Q: What does PBE0-D3(BJ)//ωB97X-D3(BJ) give for the reactant complex of the gas-phase ligand exchange RhH2Cl + AlH3 → RhH3 + AlH2Cl (singlet) (remark: not checked against measurements)?
A: The relative enthalpy ΔH at 298 K (isolated reactants taken as zero) is -221.4 kJ/mol.